Simulation summary

r²SCAN+rVV10//rev-vdW-DF2 run on I-transfer step from adsorbed MoOI2 to the Mo(110) surface, MoOI2* → MoOI* + I* (remark: the same calculation in rev-vdW-DF2 missed its lab check) finished: E_a from the adsorbed reactant = 0.04 eV
RPBE//rev-vdW-DF2 run on H-transfer step from adsorbed RuH2 to the Ru(0001) surface, RuH2* → RuH* + H* finished: E_a from the adsorbed reactant = 0.11 eV
optB88-vdW//rev-vdW-DF2 run on TaF4(ads) → TaF3(ads) + F(ads) on Al-terminated Al3Ta(110) (remark: the same calculation in rev-vdW-DF2 missed its lab check) finished: E_a from the adsorbed reactant = 0.49 eV
r²SCAN+rVV10//rev-vdW-DF2 run on dissociation of SiIOC(CH3)(CHC(CH3)(O))* into acac* and SiI* on Ru/Si-terminated RuSi(110) (CsCl structure), acac: acetylacetonate (remark: the same calculation in rev-vdW-DF2 missed its lab check) finished: E_a from the adsorbed reactant = 0.74 eV
r²SCAN+rVV10//rev-vdW-DF2 run on cyclo[C(CH2CH3)(O)CHCHCHCH]* → CH3CH2C(O)CHCHCHCH* on Rh(111) (remark: the same calculation in rev-vdW-DF2 missed its lab check; the slab's lower magnetic state isn't used) finished: E_a from the adsorbed reactant = 0.63 eV
RPBE//rev-vdW-DF2 run on the reaction CHCCH* → CHC* + CH* on Ir(111) finished: E_a from the adsorbed reactant = 1.27 eV
RPBE//rev-vdW-DF2 run on the reaction Ti(NH)I2* → TiNI2* + H* on N/Ti-terminated TiN(100) finished: E_a from the adsorbed reactant = 1.31 eV
optB88-vdW//rev-vdW-DF2 run on H loss from C2H6* to give C2H5* and H* on the Si-terminated (10-11) facet of hexagonal-phase MoSi2 (remark: the same calculation in rev-vdW-DF2 missed its lab check) finished: E_a from the adsorbed reactant = 1.49 eV, apparent activation barrier, referenced to the gas-phase reactant = 1.18 eV
rev-vdW-DF2 run on CH3NCH(ads) → CH2NCH(ads) + H(ads) on Si-terminated CoSi2(111) (remark: this method missed its lab check) finished: E_a from the adsorbed reactant = 1.34 eV
RPBE//rev-vdW-DF2 run on reaction Sc(cyclo[CCHCHCHCH])* → Sc* + cyclo[CCHCHCHCH]* on Al/Sc-terminated Al3Sc(111) precovered with 13.8 Al per nm², cell cross-section 1.16 nm^2 (remark: the surface itself rearranges; DFT didn't follow the whole path) finished: E_a from the adsorbed reactant = 2.70 eV
r²SCAN+rVV10//rev-vdW-DF2 run on reaction Ti(CH3NCH2)(N(CH3)2)Cl2* → Ti(N(CH3)2)Cl2* + CH3NCH2* on Al-terminated Al3Ti(110) (remark: the same calculation in rev-vdW-DF2 missed its lab check) finished: E_a from the adsorbed reactant = 0.48 eV
r²SCAN+rVV10//rev-vdW-DF2 run on elementary step SiHN(C(CH3)(NCH3))(CH3)* → SiN(C(CH3)(NCH3))(CH3)* + H* on the (111) surface of nickel (remark: the same calculation in rev-vdW-DF2 missed its lab check) finished: E_a from the adsorbed reactant = 0.44 eV
RPBE//rev-vdW-DF2 run on decomposition of SiCl2F2* into SiCl2F* and F* over Si/Ti-terminated TiSi2(131) in the C54 phase (lattice constants ordered a < b < c) (remark: DFT didn't follow the whole path) finished: E_a from the adsorbed reactant = 0.44 eV, apparent activation barrier, referenced to the gas-phase reactant = 0.46 eV
RPBE//rev-vdW-DF2 run on F-transfer step from adsorbed WF5 to the W(110) surface, WF5* → WF4* + F* (remark: the saddle is mainly another motion than the bond's breaking) finished: E_a from the adsorbed reactant = 0.35 eV